| Formula | Space group | System | Theory | Remark | Result |
|---|---|---|---|---|---|
| Ta3O8 (tantalum oxide) | #51 | - | r²SCAN+SOC | - | density of states within about 0.4 eV of the Fermi level 0.411 states/eV per atom |
| Ba3CoNb2O9 | P-3m1 | +6.75% shear strain between [0001] and [11-20] | GAM | - | calculated band gap 0.00 eV |
| Ta7Mo | I4/mmm | - | r²SCAN+rVV10 | - | density of states within about 0.2 eV of the Fermi level 1.150 states/eV per atom |
| Zr3IrCoNiAl3 | P-6 | +1.2% biaxial strain in the (0001) plane | DFT (r2SCAN) | - | volume 16.3 Å³ per atom |
| K3TeO3F3 | #146 | (0001) in-plane biaxial strain of +1.5% | hybrid DFT (HSE06) | - | calculated smallest direct gap 4.703 eV; energy relative to the unstrained cell 1.295 meV/atom; mean in-plane stress, positive in tension 0.958 GPa |
| K2PdS2 (potassium palladium sulfide) | #71 | - | RS-DDH | - | calculated smallest direct gap 3.095 eV |
| beta-SrGeP2O8 | - | +2.4% equibiaxial strain in (001), other strain components zero | DD-r²SCANH | - | calculated smallest direct gap 8.334 eV; median energy of the optical transitions 16.54 eV |
| C10H24P2O4 | #12 | uniaxial [001] strain of -2% | r²SCAN+D3(BJ) | - | volume 9.3 Å³ per atom |
| InGa2BP4 | #111 | - | PET-OMat-S (machine-learned potential) | - | volume 19.5 Å³ per atom |
| CI3F3Si | #12 | at a pressure of 1.5 GPa | r²SCAN+D3(BJ)+SOC | - | volume 25.2 Å³ per atom |
| ordered In0.625Ga0.375P | #12 | - | DFT (r2SCAN) | - | calculated band gap 0.00 eV |
| C6H5BrN2 | #2 | - | r²SCAN+D4 | doubtful | mean electron effective mass 7.31 electron masses |
| Sr3Ga2O6 (strontium gallium oxide) | #167 | - | DFT (r2SCAN) | doubtful | hole mass (harmonic mean over directions) 3.561 m_e |
| intermetallic YIrAl | #189 | - | N12 | - | formation energy -0.89 eV per atom |
| Li2CaNb2O7 (lithium calcium niobium oxide) | #139 | - | SCAN | - | volume 11.8 Å³ per atom |
| intermetallic Y4Rh3Pt | #123 | (110) in-plane biaxial strain of +3% | DFT (r2SCAN) | doubtful | energy relative to the unstrained cell 18.68 meV/atom |
| intermetallic ZrTa4Mo | #38 | - | DFT (PBEsol) | - | density of states within about 0.2 eV of the Fermi level 1.318 states/eV per atom |
| CaAgZnSi2 (calcium silver zinc silicide) | #119 | - | DFT (PBEsol) | - | formation energy -0.36 eV per atom |
| CuWS2Se2 | #164 | - | r²SCAN+rVV10 | - | volume 18.5 Å³ per atom |
| NiZnC4N4 | #132 | at a pressure of 3 GPa | hybrid DFT (HSE06) | - | volume 16.8 Å³ per atom |
| ordered Ge1.5Si1.5N4 | #146 | - | PET-OMat-S (machine-learned potential) | - | formation energy -0.54 eV per atom |
| AuSnP | C2 | - | DFT (r2SCAN) | - | formation energy -0.12 eV per atom |
| B2O3-I | - | relaxed from P3121 | DFT (LDA) | - | calculated smallest direct gap 6.428 eV |
| K2NiPbO4 (potassium nickel lead oxide) | #10 | NM calculation | GAM | doubtful: it includes the strain energy of another functional's geometry | energy relative to the ferromagnetic start 787.6 meV per Ni atom |